Calculated properties

Compound & Symmetry & System & Theory & Remark & net spin moment [μ_B/atom] & measured \\
\hline
GdGa$_2$ & P6/mmm & uniaxially strained by +1% along [1-100] & DFT-r2SCAN & - & 2.43 & - \\
HfTaNb$_2$Ni$_4$Si$_8$ & I4mm & ferromagnetic configuration & HSEsol & - & 0.18 & - \\
Y2MnNi4Sb3 & P-4m2 & - & DFT (LDA) & - & 0.35 & - \\
Fe$_3$Mn$_2$Ni$_5$ & P3m1 & - & DFT-PBEsol & doubtful & 0.64 & - \\
CsCl-type MnRh & - & - & DFT-r2SCAN & - & 2.08 & - \\
Y2Mo2O7 & Fd-3m & -1% biaxial strain in the (001) plane & DFT-r2SCAN & - & 0.36 & - \\
NiCo6Ge & P-6m2 & -1.5% biaxial strain in the (0001) plane & vdW-DF2 & - & 1.16 & - \\
Mn3WO6 & R-3 & -0.5% uniaxial strain along [11-20] & DFT-HSE06 & not the ground state & 1.50 & - \\
H$_4$MnAs$_3$NS$_6$ & R3 & biaxial ε$_∥$ = +2.25%, (0001) plane & TASK & - & 0.33 & - \\
YFe$_3$ & R-3m & - & DFT-PBEsol & - & 1.21 & saturation moment per atom = 1.25 μB \\
YCu$_2$O$_4$ & I4$_1$/a & - & vdW-DF2 & - & 0.13 & - \\
Fe4Pt4Ni & I4/mmm & at 4 GPa & DFT-r2SCAN & - & 1.61 & - \\
Ni$_7$Sb & Fm-3m & - & DFT-r2SCAN & - & 0.40 & - \\
Hf2CrRh & P4/mmm & - & LDA (VWN) & - & 0.00 & - \\
SnMn$_2$F$_6$ & P-31m & - & HLE17 & - & 1.11 & - \\
Fe$_2$InGa$_3$Se$_8$ & C2 & ferromagnetic configuration & WC & - & 0.57 & - \\
Sr2ZrIrO6 (strontium zirconium iridium oxide) & C2/m & 4 GPa & DFT-r2SCAN & - & 0.10 & - \\
CrPd2Cu6 & C2/m & - & DFT-r2SCAN & - & 0.41 & - \\
Ni$_8$Si & I4/mmm & - & DFT-PBEsol & - & 0.27 & - \\
Cu$_2$GaMnSe$_4$ & Ama2 & - & DFT-PBEsol & not the ground state & 0.54 & - \\
FeGa$_2$Al$_6$ & P-62m & two-up, one-down spin sequence & DFT-r2SCAN & - & 0.02 & - \\
Rb2UBr6 (rubidium uranium bromide) & Fm-3m & (001) in-plane biaxial strain of +4.5% & PBEsol+SOC & - & 0.18 & - \\
Mn7Ru & Im-3m & - & PBEsol+SOC & - & 1.08 & - \\
LaCe$_2$In$_2$ & Imm2 & uniaxially strained by -1.6% along [100] & DFT-PBEsol & - & 0.23 & - \\
TiZrVTe6 & Cm & - & DFT (LDA) & - & 0.15 & - \\
MnPtPdSn & F-43m & under an applied pressure of 4 GPa & DFT-PBEsol & - & 1.01 & - \\
TlCdCrI6 & P312 & - & DFT (LDA) & - & 0.33 & - \\
Pd$_6$CoPtNi$_4$ & Amm2 & - & DFT-HSE06 & - & 0.73 & - \\
ScTiMn4 & F-43m & spins parallel & MS-PBEl & - & 0.46 & - \\
SmSF & P4/nmm & at 16 GPa & DFT-HSE06 & - & 1.67 & - \\
V2MoSe6 & P-6m2 & - & rev-vdW-DF2 & - & 0.19 & - \\
Mn$_2$CoPb & F-43m & - & rev-vdW-DF2+SOC & - & 2.02 & - \\